{"formula": "Si(100)-(2×1):H, one H per surface dimer atom", "case": "reaction Si-H* + ZrCl4 → Si-ZrCl3* + HCl (ligand exchange on a hydrogen-ended surface), periodic surface cell, 1.18 nm²", "xc": "transition-state theory on HSE06-D3(BJ)//r2SCAN+rVV10", "remark": "not checked against measurements; the products lie above the transition state", "log10[k(300 °C)/s⁻¹], starting from the adsorbed state": -0.3, "log10[k(400 °C)/s⁻¹], starting from the adsorbed state": 1.8}
{"formula": "OH-covered a-SiO₂ with 4.1 OH nm⁻²", "case": "reaction O-H* + (O)2BCl* → (O)3B* + HCl (later ligand exchange; following O-H* + BCl3 → O-BCl2* + HCl and then O-H* + O-BCl2* → (O)2BCl* + HCl; the grafted B is bonded to two O of the surface), periodic surface cell, 1.45 nm²", "xc": "transition-state theory on rev-vdW-DF2//r2SCAN+rVV10", "remark": "r2SCAN+rVV10 missed its lab check on barriers; may be largely strain; one patch of a glass that a learned potential made", "log10 of the rate coefficient in s⁻¹ for crossing the barrier from the path's starting point at 100 °C": -10.7, "log10 of the rate coefficient in s⁻¹ for crossing the barrier from the path's starting point at 200 °C": -5.9, "log10 of the rate coefficient in s⁻¹ for crossing the barrier from the path's starting point at 300 °C": -2.7, "log10 of the rate coefficient in s⁻¹ for crossing the barrier from the path's starting point at 400 °C": -0.5}
{"formula": "otherwise clean Si(001)-2×1", "case": "reaction H* + H* → H2(g) (recombinative desorption) at facing atoms of two dimer rows (Si-H and Ge-H), 2.36 nm² cell", "xc": "transition-state theory on RPBE//r2SCAN+rVV10", "remark": "r2SCAN+rVV10 missed its lab check on barriers; a bare dimer is flat rather than buckled in some state; a spin crossing wasn't calculated; a state with two lone dangling bonds may have a lower, spin-polarized form", "base-10 logarithm of the barrier-crossing rate constant in s⁻¹ at 400 °C": -0.9, "base-10 logarithm of the barrier-crossing rate constant in s⁻¹ at 600 °C": 2.4, "base-10 logarithm of the barrier-crossing rate constant in s⁻¹ at 800 °C": 4.5, "base-10 logarithm of the barrier-crossing rate constant in s⁻¹ at 1000 °C": 5.9}